First-principles data

- In5Ga3P3As5 (Pmm2, #25), neutral missing As atom (VAs) (site 4 of 4), 32-atom cell, chemical potentials of the pure elements: DFT-LDA (remark: doubtful: it includes the strain energy of another functional's geometry) E_form 2.8 eV
- Zn3GeSb4 (I-42m, #121), neutral native Zn interstitial (Zn_i), 32-atom cell, chemical potentials of the pure elements: SCAN+rVV10 (remark: doubtful: it includes the strain energy of another functional's geometry) E_form -0.2 eV
- Cd2HgTe3 (P-4m2, #115), neutral missing Cd atom (VCd) (site 2 of 3), 24-atom cell, chemical potentials of the pure elements: r²SCAN E_form 2.7 eV
- MgZn2Se2Te (P3m1, #156), neutral missing Zn atom (VZn) (site 2 of 4), 48-atom cell, chemical potentials of the pure elements: r²SCAN (remark: doubtful) E_form 3.1 eV
- Pt4Cu2Al9 (P3m1, #156), neutral missing Pt atom (VPt) (site 3 of 4), 45-atom cell, chemical potentials of the pure elements: HSE (remark: doubtful: it includes the strain energy of another functional's geometry) E_form 3.5 eV
- Y2CoNiB2N2 (P-4m2, #115), neutral missing Ni atom (VNi), 32-atom cell, chemical potentials of the pure elements: MACE-MPA-0 (machine-learned potential) E_form 2.1 eV
- InAl2NP2 (I-4m2, #119), neutral missing N atom (VN), 30-atom cell, chemical potentials of the pure elements: r²SCAN E_form 3.3 eV
- Y6ScAlN8 (R-3m, #166), neutral missing Y atom (VY) (site 1 of 3), 48-atom cell, chemical potentials of the pure elements: r²SCAN E_form 9.4 eV
- Sc3RuAg2 (P4/mmm, #123), neutral missing Ru atom (VRu), 24-atom cell, chemical potentials of the pure elements: GGA-PBEsol E_form 2.0 eV
- Ti2WAl (P4/mmm, #123), neutral Al on the W site (AlW), 32-atom cell, chemical potentials of the pure elements: vdW-DF-cx (remark: doubtful: it includes the strain energy of another functional's geometry) E_form -0.5 eV
- Ti2Ir2Sn (P4/mbm, #127), neutral missing Ti atom (VTi), 30-atom cell, chemical potentials of the pure elements: PET-MAD-S 1.6 (machine-learned potential) E_form 3.9 eV
- CaLaN4 (C2, #5), neutral native N interstitial (N_i), 24-atom cell, chemical potentials of the pure elements: TM (remark: doubtful: it includes the strain energy of another functional's geometry) E_form 1.6 eV
- Rb2MnI6 (Fm-3m), neutral Rb interstitial, 36-atom cell, from the pure elements: DFT-LDA (remark: doubtful: it includes the strain energy of another functional's geometry) E_form -2.7 eV
- GeSi6C6Sn (Cm), neutral Si vacancy (site 4 of 6), 42-atom cell, from the pure elements: r2SCAN+SOC (remark: doubtful: it includes the strain energy of another functional's geometry) E_form 5.7 eV
- ZrTaSi (P4/nmm), neutral B interstitial, 24-atom cell, from the pure elements: GGA-PBEsol E_form 1.0 eV
- Ta3Mo2 (R-3m, #166), neutral missing Mo atom (VMo), supercell size: 35 atoms, chemical potential limit: Ta-rich: r2SCAN-L (remark: doubtful: it includes the strain energy of another functional's geometry) E_form 2.9 eV
- MgPd14In (P4/mmm, #123), neutral In on the Pd site (InPd) (site 1 of 5), 32-atom cell, chemical potentials of the pure elements: GGA-PBEsol E_form -1.7 eV
- Cu2CdSnS3Se (Cm, #8), neutral S on the Se site (SSe), 32-atom cell, chemical potentials of the pure elements: SevenNet-l3i5 (machine-learned potential) E_form -0.1 eV
- Sc8C3NS3 (R-3m, #166), neutral C on the S site (CS), 30-atom cell, chemical potentials of the pure elements: SevenNet-0 (machine-learned potential) E_form 3.7 eV
- LaZn2Al2 (I4/mmm, #139), neutral Zn on the La site (ZnLa), 25-atom cell, chemical potentials of the pure elements: PET-OMat-S (machine-learned potential) E_form 3.5 eV
- Ta5GaB2 (Fmmm, #69), neutral Ga on the Ta site (GaTa) (3-fold site), 32-atom cell, chemical potentials of the pure elements: HSE (remark: doubtful: it includes the strain energy of another functional's geometry) E_form 2.6 eV
- Y2Ru3RhSi4 (P-4m2, #115), neutral Rh on the Ru site (RhRu) (site 3 of 3), 30-atom cell, chemical potentials of the pure elements: r2SCAN+SOC (remark: doubtful: it includes the strain energy of another functional's geometry) E_form -0.5 eV
- Sc6AgTe2 (P-62m, #189), neutral Ag on the Te site (AgTe), 27-atom cell, chemical potentials of the pure elements: r2SCAN+SOC (remark: doubtful: it includes the strain energy of another functional's geometry) E_form 2.9 eV
- Mg4La2PdAu (Amm2, #38), neutral missing Mg atom (VMg) (next to 2 Au, 5 La, 4 Mg and 1 Pd), 32-atom cell, chemical potentials of the pure elements: HSE (remark: doubtful: it includes the strain energy of another functional's geometry) E_form 1.5 eV
- NbVF6 (Fm-3m, #225), neutral native F interstitial (F_i), 32-atom cell, chemical potentials of the pure elements: DFT-LDA (remark: not the ground state; doubtful: it includes the strain energy of another functional's geometry) E_form -2.0 eV
- Sc2CuGa2 (P4/mbm, #127), neutral missing Sc atom (VSc), 30-atom cell, chemical potentials of the pure elements: GGA-PBEsol E_form 3.2 eV
- ScGa3Al2N6 (P-4m2), neutral O interstitial, 48-atom cell, from the pure elements: HSE E_form -0.1 eV
- Sc6PtSn2 (P31m, #157), neutral missing Sc atom (VSc) (13-fold site), 27-atom cell, chemical potentials of the pure elements: MACE-MPA-0 (machine-learned potential) E_form 1.7 eV
- Ca3AsClBr2 (P4/mmm, #123), neutral Cl on the As site (ClAs), 28-atom cell, chemical potentials of the pure elements: r²SCAN E_form 1.4 eV
- Hf5Sb3 (Fmmm, #69), neutral missing Sb atom (VSb) (10-fold site), supercell size: 32 atoms, chemical potential limit: Hf-rich: GGA-PBEsol E_form 3.6 eV
- RbBC4N4 (I41/a, #88), neutral missing Rb atom (VRb), 40-atom cell, chemical potentials of the pure elements: PET-OMat-S (machine-learned potential) E_form 4.1 eV
- CaLa2SnN (P4/mmm, #123), neutral missing Sn atom (VSn), 30-atom cell, chemical potentials of the pure elements: PET-MAD-S 1.6 (machine-learned potential) E_form 3.9 eV